Simulation summary

Q: What does BEEF-vdW give for SrPdNiZn in R3m?
A: The calculated band gap is 0.0 eV.

Q: What does r²SCAN+rVV10 give for Sr2PbSnO6 in P21/c (at 4 GPa)?
A: The volume is 14 Å³/atom.

Task: estimate the r2SCAN result for MgLaSn in I4/mmm.
Answer: bulk modulus 53 GPa

Q: What does N12 give for AuAl in P-6m2?
A: The volume is 18 Å³/atom.